DFT results

With HSE06 on r²SCAN geometries, we obtain for an In atom (bonded to 5 O; 3.90 Å from the defect) at an O vacancy holding one H (charge +1; as H on metal; the missing O was bonded to 1 In, 1 Ga and 1 Zn; nearest metals In at 1.7 Å, Ga at 2.1 Å, Zn at 2.2 Å, Zn at 2.8 Å and Ga at 3.0 Å) in amorphous InGaZnO4 generated with a cooling rate of 3 K/ps (remark: such values missed their lab check, which had only other elements; a learned potential made the glass) a ¹¹⁵In quadrupole coupling C_Q (eQV_zz/h) of 400 MHz.